Computed values

[DFT (PBEsol)] Bi2TaYO8 (space group Imm2, No. 44): bulk modulus K = 157 GPa
[PET-OMat-S (machine-learned potential)] Co4RhNiAl6 (space group Imm2), -0.5% uniaxial strain along [001]: total energy per atom referenced to zero strain = 0.198 meV atom⁻¹, uniaxial tensile stress (negative in compression) = -1.053 GPa
[DFT (r2SCAN)] GdI3O9 (space group P21/c): total magnetic moment per atom = 0.54 μB/atom
[DFT (PBEsol)] RhNiP (space group P4/nmm): bulk modulus K = 252 GPa
[hybrid DFT (HSE06)] Zr4Cu3Ni5Sn4 (space group P-43m), on the lattice of Zr4Ni5Ag3Sn4: calculated band gap = 0.00 eV
[MACE-MPA-0 (machine-learned potential)] tetragonal CdCu2GeSe4, uniaxially strained by -2.4% along [110]: volume per atom = 23.8 A^3/atom
[mBEEF] C2H5NO2 (space group P21, No. 4), under 4 GPa pressure (remark: doubtful: it includes the strain energy of another functional's geometry): enthalpy relative to the P31 phase = 0.930 meV atom⁻¹
[DFT (r2SCAN)] Ba2CaNAs (space group P4/mmm) (remark: doubtful): lattice parameter a = 5.444 Å, average distance from the Ba site to its 2 nearest neighbors = 2.722 Å